Computed values

clean TiN(100) surface, reaction MoOCl4 → MoOCl3* + Cl* at a full inhibitor layer of ethanol (bound by EtOH → C2H5O* + ½ H2; 6.7 per nm²), 1.78 nm² cell by r2SCAN+rVV10 (remark: not checked against measurements; the adsorbed precursor is ionized, so this holds only at about one per cell) => activation barrier from the adsorbed state 0.66 eV